cubic perovskite RbMgF3 (Pm-3m) was studied in hybrid DFT (HSE06), where its calculated minimum vertical gap between the valence and conduction bands equals 9.57 eV.
Within hybrid DFT (HSE06), Li2Sn2S3 (C2/m) is found to have a calculated minimum vertical gap between the valence and conduction bands of 1.57 eV.
Cd2Ge2AsP3 (C2, #5) was studied in hybrid DFT (HSE06), where its calculated minimum vertical gap between the valence and conduction bands equals 1.43 eV.
Within hybrid DFT (HSE06), GdHI2 (P63/mmc, #194) is found to have a calculated minimum vertical gap between the valence and conduction bands of 3.85 eV and a calculated energy gap including spin-orbit interaction of 3.41 eV.